{"compound": "Al2La3Ba", "space_group": "Pmc2_1", "method": "r²SCAN", "field gradient Vzz (Ba) [×10²¹ V/m²]": 12.9, "field gradient's asymmetry (Ba)": 0.21, "quadrupole coupling size (Ba) [MHz]": 73.5, "highest NQR line (Ba) [MHz]": 37.0}
{"compound": "SrH2Cl2", "space_group": "C2/m", "method": "r2SCAN+rVV10", "field gradient Vzz (Sr) [×10²¹ V/m²]": 5.05, "field gradient's asymmetry (Sr)": 0.01, "quadrupole coupling size (Sr) [MHz]": 37.3, "highest NQR line (Sr) [MHz]": 6.21, "field gradient Vzz (H) [×10²¹ V/m²]": 3.24, "field gradient's asymmetry (H)": 0.01}
{"compound": "Pu2ClF4", "space_group": "R-3m", "method": "r2SCAN+U", "field gradient Vzz (Cl) [×10²¹ V/m²]": 0.65, "field gradient's asymmetry (Cl)": 0.23, "quadrupole coupling size (Cl) [MHz]": 1.28, "highest NQR line (Cl) [MHz]": 0.646}
{"compound": "ZnCuRhLa", "space_group": "R3m", "method": "r²SCAN", "field gradient Vzz (Cu) [×10²¹ V/m²]": 5.91, "field gradient's asymmetry (Cu)": 0.00, "quadrupole coupling size (Cu) [MHz]": 31.4, "highest NQR line (Cu) [MHz]": 15.7, "field gradient Vzz (Zn) [×10²¹ V/m²]": 8.22, "field gradient's asymmetry (Zn)": 0.00}